Computed values

PBE+D3(BJ) run on TiSSe (space group P3m1), on the lattice of ZrSSe finished: lowest zone-centre optic mode frequency (negative when imaginary) = 59.37 cm^-1
MACE-MPA-0 (machine-learned potential) run on ScGa2AlO6 (space group R3, #146), biaxial ε_∥ = -0.75%, (0001) plane finished: strain energy per atom = 1.531 meV per atom, average in-plane normal stress (+ tensile, − compressive) = -3.267 GPa
rev-vdW-DF2 run on AlB2N3 (space group Cm, #8), under an applied pressure of 3 GPa finished: cell parameter a = 4.630 Å, b = 7.922 Å, c-axis length = 3.154 Å, crystallographic density D_x = 2.847 g/cm³, nearest-neighbor distance averaged over all atoms = 1.517 Å, shortest Al–neighbor distance in the first coordination shell = 1.830 Å
PET-OMat-S (machine-learned potential) run on Ni3Cu3Ge2 (space group R3m, #160), under an applied pressure of 3 GPa finished: volume per atom = 11.8 Å^3/atom